Simulation summary

Calculations on Si [No. 194] (hexagonal-diamond structure, in shear on (0001) along [2-1-10], other stresses relaxed) with DFT (PBEsol) (remark: the same calculation in r2SCAN missed its lab check) yield an ideal shear strength τ_max (first peak of true stress vs. strain) of 7.59 GPa.

With r2SCAN meta-GGA, we obtain for ZrO2 [Pca21] (polar orthorhombic structure, axes b < c < a, in shear on (001) along [100], other stresses relaxed) (remark: this method missed its lab check; the functionals may not fail in the same way) an ideal shear strength τ_max (first peak of true stress vs. strain) of 4.50 GPa and a ratio of ideal shear strength to shear modulus of 0.053.

Calculations on Ni2Si [No. 62] (Co2Si-type structure, axes b < a < c, in shear on (101) along [010], other stresses relaxed) with DFT (PBEsol) (remark: the same calculation in r2SCAN missed its lab check) yield an ideal shear strength τ_max (first peak of true stress vs. strain) of 8.47 GPa.

Calculations on GaSb [No. 216] (in shear on (111) along [1-10], other stresses relaxed) with RPBE (remark: the same calculation in r2SCAN missed its lab check) yield an ideal shear strength τ_max (first peak of true stress vs. strain) of 3.94 GPa.

With r2SCAN meta-GGA, we obtain for ZnS [No. 186] (wurtzite structure, in shear on (0001) along [1-100], other stresses relaxed) (remark: this method missed its lab check) an ideal shear strength τ_max (first peak of true stress vs. strain) of 5.91 GPa and a ratio of ideal shear strength to shear modulus of 0.200.

With RPBE, we obtain for Al3Nb [No. 139] (D022 structure, in shear on (001) along [010], other stresses relaxed) (remark: the same calculation in r2SCAN missed its lab check; in r2SCAN an instability sets in before the peak) an ideal shear strength τ_max (first peak of true stress vs. strain) of 17.7 GPa.

With r2SCAN meta-GGA, we obtain for TiAl [P4/mmm] (L10 structure, in shear on (111) along [1-10], other stresses relaxed) (remark: this method missed its lab check; run without spin, though a magnetic state lies lower at the highest stress) an ideal shear strength τ_max (first peak of true stress vs. strain) of 8.32 GPa and a ratio of ideal shear strength to shear modulus of 0.134.

With HSE06 on r²SCAN geometries, we obtain for BN [No. 186] (wurtzite structure, in shear on (0001) along [2-1-10], other stresses relaxed) (remark: the same calculation in r2SCAN missed its lab check) a theoretical strength in shear τ_th (estimated at the strain of the r²SCAN stress peak) of 76.8 GPa.

With optB88-vdW, we obtain for WSe2 [No. 194] (2H polytype, in shear on (10-10) along [-12-10], other stresses relaxed) (remark: the same calculation in r2SCAN+rVV10 missed its lab check) an ideal shear strength τ_max (first peak of true stress vs. strain) of 8.94 GPa.

Calculations on Co [No. 225] (in shear on (111) along [1-10], other stresses relaxed) with RPBE (remark: the same calculation in PBEsol missed its lab check) yield an ideal shear strength τ_max (first peak of true stress vs. strain) of 4.80 GPa.

With DFT (PBEsol), we obtain for Ti2N [No. 136] (anti-rutile-type structure, in shear on (010) along [001], other stresses relaxed) (remark: the same calculation in r2SCAN missed its lab check) an ideal shear strength τ_max (first peak of true stress vs. strain) of 21.1 GPa.

Calculations on CaO [No. 225] (in shear on (110) along [1-10], other stresses relaxed) with DFT (PBEsol) (remark: the same calculation in r2SCAN missed its lab check; in r2SCAN an instability sets in before the peak) yield an ideal shear strength τ_max (first peak of true stress vs. strain) of 11.9 GPa.

Calculations on ZnTe [No. 216] (in shear on (111) along [11-2], other stresses relaxed) with HSE06 on r²SCAN geometries (remark: the same calculation in r2SCAN missed its lab check; a rough estimate, from a coarse k-mesh; another distortion may set in much earlier) yield a theoretical strength in shear τ_th (estimated at the strain of the r²SCAN stress peak) of 4.16 GPa.

Calculations on InP [P63mc] (wurtzite structure, in shear on (10-10) along [-12-10], other stresses relaxed) with r2SCAN meta-GGA (remark: this method missed its lab check) yield an ideal shear strength τ_max (first peak of true stress vs. strain) of 5.89 GPa and a ratio of ideal shear strength to shear modulus of 0.173.

Calculations on ScN [No. 225] (in shear on (111) along [11-2], other stresses relaxed) with DFT (PBEsol) (remark: the same calculation in r2SCAN missed its lab check; in r2SCAN an instability sets in before the peak) yield an ideal shear strength τ_max (first peak of true stress vs. strain) of 43.3 GPa.

Calculations on InN [No. 186] (wurtzite structure, in shear on (0001) along [1-100], other stresses relaxed) with DFT (PBEsol) (remark: the same calculation in r2SCAN missed its lab check) yield an ideal shear strength τ_max (first peak of true stress vs. strain) of 9.99 GPa.

Calculations on HfB2 [P6/mmm] (AlB2-type structure, in shear on (0001) along [1-100], other stresses relaxed) with DFT (PBEsol) (remark: the same calculation in r2SCAN missed its lab check; in r2SCAN an instability sets in before the peak) yield an ideal shear strength τ_max (first peak of true stress vs. strain) of 44.8 GPa.

With DFT (PBEsol), we obtain for Rh2Si [Pnma] (Co2Si-type structure, axes b < a < c, in shear on (101) along [010], other stresses relaxed) (remark: the same calculation in r2SCAN missed its lab check) an ideal shear strength τ_max (first peak of true stress vs. strain) of 11.9 GPa.

Calculations on Ru2Al3 [I4/mmm] (Os2Al3-type structure, in shear on (001) along [010], other stresses relaxed) with r2SCAN meta-GGA (remark: this method missed its lab check) yield an ideal shear strength τ_max (first peak of true stress vs. strain) of 17.8 GPa and a ratio of ideal shear strength to shear modulus of 0.142.